Computed values

When Ta2Rh3 (Fdd2) is calculated with DFT (r2SCAN), the absorptive part ε_2 of the interband dielectric function averaged from 800 to 2500 nm is 53.
When CoRhGe (P4/nmm) is calculated with DFT (r2SCAN), the average QTAIM charge of Co is 0.15 e, the average QTAIM charge of Rh is -0.33 e and the average QTAIM charge of Ge is 0.18 e.
We ran DFT (r2SCAN) on LaIrSn (Pnma) and found that its calculated E_gap is 0.00 eV.
We ran DFT (r2SCAN) on W₂Ru₃Os₃ (Pm) and found that its average QTAIM charge of W is 0.98 e, its average QTAIM charge of Ru is -0.23 e and its average QTAIM charge of Os is -0.43 e.
When BaTa₂V₂O₁₁ (R3̄m) is calculated with DFT (r2SCAN), the formation energy per atom is -2.99 eV/atom.
We ran r2SCAN+U on Cs₃WF₇ (P4/mbm) and found that its density of states effective mass for electrons is 23 m₀, its conduction band effective density of states N_c at 300 K is 2.7e+21 cm^-3, its energy of the next same-spin conduction band above the lowest conduction band is 0.00 eV, its energy offset to the CBM of the other spin channel is 0.95 eV, its effective mass of a hole (m*_h) is 42 m₀ and its density-of-states mass m_d* for holes is 17 m₀.
We ran r2SCAN+U shifted to the HSE06 gap on CrVO₃ (P1) and found that its refractive index n for 589 nm light polarised at 38° to the c axis is 2.42, its refractive index at 589 nm in a direction 44° from the b axis is 2.48 and its refractive index at 589 nm in a direction 6° from the a axis is 2.52.
When LaFeGeN (P4/nmm) is calculated with DFT (r2SCAN), the Drude plasma energy ħΩ_p is 3.31 eV, the Fermi velocity v_F (rms) is 4.60 ×10⁵ m/s, the product of electrical resistivity ρ and carrier mean free path λ is 21.5 ×10⁻¹⁶ Ω m², the lowest plasma frequency ω_p is 2.05 eV, the maximum plasma frequency is 3.79 eV and the figure of merit ρλ along the optimal transport axis is 16.3 ×10⁻¹⁶ Ω m².
When Na₂CdGe₂Se₆ (Cc) is calculated with r2SCAN+rVV10, the per-atom electron population of the occupied Cd(4d) states is 10, the centroid of the occupied Cd 4d PDOS (E_VBM = 0) is -7.71 eV, the per-atom electron population of the occupied Ge(4s) states is 1.3, the centroid of the occupied Ge 4s PDOS (E_VBM = 0) is -9.41 eV, the per-atom electron population of the occupied Ge(4p) states is 2.3 and the per-atom electron population of the occupied Se(4p) states is 4.7.
When Cs₃PaPu₃Se₈ (R3̄m) is calculated with r2SCAN+rVV10, the J_s is 0.35 T.
When Th₆Sb₃AsP₂ (C2/m) is calculated with r2SCAN+rVV10, the reflectance trough wavelength is 620 nm and the reflectance at the dip minimum is 28 %.
When Mg₃Cu₂Ga₄ (C2/m) is calculated with DFT (r2SCAN), the C_abs/V of a small sphere in water (400–700 nm) is 10 μm²/μm³ and the C_abs/V of a small sphere in water (700–1350 nm) is 4.1 μm²/μm³.
We ran DFT (r2SCAN) on Y₄Ni₁₀Ga₂₁ (C2/m) and found that its D(E_F) is 0.28 per eV per atom.
We ran DFT (r2SCAN) on Na2SrNpF8 (I-4m2) and found that its density of states effective mass for electrons is 31 m₀, its conduction band effective density of states N_c at 300 K is 4.4e+21 cm^-3, its energy of the next same-spin conduction band above the lowest conduction band is 0.00 eV, its energy offset to the CBM of the other spin channel is 0.98 eV, its density-of-states mass m_d* for holes is 38 m₀ and its N_v at 300 K is 5.9e+21 cm^-3.
We ran DFT (r2SCAN) on BaCu₂Si (Pmmn) and found that its interband contribution to ε_2 at 3 eV is 8.5 and its interband contribution to ε_2 at 5 eV is 5.8.
When CaCu₆Sb₂ (P4/mmm) is calculated with DFT (r2SCAN), the mean atomic volume is 17.4 Å^3/atom.
We ran DFT (r2SCAN) on Ce₄CS₃ (P2/c) and found that its occupied S 3p band centre relative to E_F is -4.45 eV.
When SrAu4Zn6 (P-6m2) is calculated with DFT (r2SCAN), the K_0 is 95 GPa.
When Ta₂Pt₃Zn (P4/mmm) is calculated with DFT (r2SCAN), the shear modulus G is 107 GPa, the Young's modulus E is 280 GPa, the Poisson's ratio is 0.30, the mass density is 18.1 g/cm3, the bulk modulus is 236 GPa and the universal elastic anisotropy index is 0.57.
We ran DFT (r2SCAN) on Sr₂Mg₃Pd₂ (C2/m) and found that its interband contribution to ε_2 at 3 eV is 5.6 and its interband contribution to ε_2 at 5 eV is 3.1.
When La₄PtTeSe₂ (P2/m) is calculated with r2SCAN+rVV10, the absorptive part ε_2 of the interband dielectric function averaged from 800 to 2500 nm is 17.
We ran DFT (r2SCAN) on Mg₂Pt₃Zn (Cmmm) and found that its nearest-neighbour bond length d(Pt–Zn) is 2.66 Å and its nearest-neighbour bond length d(Mg–Pt) is 2.68 Å.
We ran r2SCAN+rVV10 on Tl2Hg2PdCl8 (C2/m) and found that its K_0 is 22 GPa.
We ran DFT (r2SCAN) on ordered Ba₀.₅Ca₀.₅N₂ (C2) and found that its NN N–N separation is 1.24 Å, its nearest-neighbour bond length d(Ca–N) is 2.35 Å and its nearest-neighbour bond length d(Ba–N) is 2.62 Å.